* an isolated pair of neutral N and Co atoms, lowest electronic state found, spin-unrestricted: scalar-relativistic ωB97M-V (remark: unlike r2SCAN's) N↑ − N↓ at 1.2 Å separation 0.00, N↑ − N↓ at 1.3 Å separation 0.00